Calculated properties

## oxidation of the Ge–Se bond in the GeSe cluster model GeH₂(OH)-SeGeH₃ by Br₂ in aqueous solution, 3 additional explicit water molecules, 1 M etchant, stepwise oxidation
r2SCAN-D4/SMD//B3LYP-D4 results
remark: this method missed its lab check
ΔG(INT) vs. separated reactants (bond intact, 25 °C): -35.8 kJ/mol
G(product complex) − G(separated reactants) at 25 °C: -92.6 kJ/mol

## O vacancy with added 2 Cl near the interface of SiO2 on Si(001) (model 2), in the silicon, 0.8 Å away from interface 1
HSE results
remark: one site in one model; one charge is only metastable; the passivant doesn't stay bonded at the defect; includes a wider rearrangement of the stack; this method missed its lab check
Fermi energy relative to the Si VBM at which charge states 0 and -2 are equally stable: 1.81 eV

## Si on Ga's site with added H near the interface of Si3N4 on the polar faces of GaN, in the GaN, 0.8 Å away from interface 1 with Si₃N₄, gallium face (0001)
HSE results
remark: one site in one model; its depth differs with its charge
total spin magnetisation in charge state +2: 0.00 μB

## adsorbed Hf monomer at a type-B step (triangular microfacet) on Ag(111)
transition-state theory on PBEsol with r2SCAN+rVV10's prefactor results
remark: the same calculation in r2SCAN+rVV10 missed its lab check on barriers; the adatom is metastable, as it's lower once it enters or rearranges the surface
hopping rate per path along the step edge, at its foot, at 25 °C: 2e+06 s⁻¹
hopping rate per path along the step edge, at its foot, at 100 °C: 3.1e+07 s⁻¹
hopping rate per path along the step edge, at its foot, at 250 °C: 7.1e+08 s⁻¹
hopping rate per path along the step edge, at its foot, at 400 °C: 4e+09 s⁻¹

## zinc blende Al0.75Sc0.25N with Si on 8.33% of the cation sites and C on 8.33% of the anion sites, stress-free, one quasi-random Al32Sc12Si4C4N44 cell
HSE06 on r2SCAN+rVV10 geometries results
remark: this method missed its lab check
calculated band-gap energy (counting any defect levels): 3.01 eV

## amorphous HfAl2O5, one triplet O2 molecule, at one cell's bottleneck, in a ring of 6 Al, 1 Hf and 7 O atoms, centred 1.85 Å from the nearest atom of the undisturbed glass, closest contact O to O 2.13 Å
PBE0-D3(BJ) on r2SCAN+rVV10 geometries results
remark: not checked against measurements; a learned potential made the glass; bonds of the glass change; the search can miss sites where the gas takes an electron or reacts; for the intact gas, which may also react with the glass; the gas is partly an ion, which semilocal DFT favours; some of the gas's spin passes to the glass; one of the path's saddles is unconfirmed, so the barrier may be too low; a lower path may be missing
bottleneck energy of the easiest permeation path through the glass, relative to the permeant in vacuum: 5.22 eV
activation energy for diffusion, from the most stable site to the top of the easiest path through the glass: 3.24 eV

## nitrogen substituting for oxygen together with added hydrogen near the amorphous SiO₂/amorphous InGaZnO₄ interface, 3.0 Å into the a-InGaZnO₄ from interface 1
HISS results
remark: one site in one model; the glass itself may hold the carrier; the passivant doesn't stay bonded at the defect; includes a wider rearrangement of the stack; an unsure charge correction; the same calculation in HSE06 missed its lab check
E_t − E_v (+6/0), a-InGaZnO₄: 2.73 eV

## interstitial Ag near the a-HfO₂/a-InGaZn₄O₇ interface, 3.7 Å into the amorphous InGaZn4O7 from interface 2, bonded to 4 O at charge +5, bonded to 3 O + 3 Zn at charge +1, Fermi level at the VBM of amorphous InGaZn4O7, against fcc Ag
HSE results
remark: one site in one model; includes a wider rearrangement of the stack; the defect moves or rebonds away from this site; its depth differs with its charge; a hybrid's energy for a metal is a doubtful reference; not checked against measurements
defect formation energy in charge state +4: -4.17 eV
defect formation energy in charge state +3: -3.37 eV
defect formation energy in charge state +2: -1.85 eV